First-principles data

With rev-vdW-DF2, we obtain for gaseous Y(hmds)(C5Me5)2 (corresponding to a hypothetical crystal of space group P-3 with a primitive cell of 6 formula units, packed as in the La analogue) a dipole moment of 2.15 D, a mean Y-N bond length of 2.267 Å and a mean Y-C bond length of 2.687 Å.
With DFT (r2SCAN), we obtain for interstitial Mo in amorphous TiSi₂O₆ (most stable site in each amorphous cell, cell-averaged) (remark: not checked against measurements; a learned potential made the glass) a transition level above valence band (+3/+2) of 1.74 eV and a transition level above valence band (+2/+1) of 2.45 eV.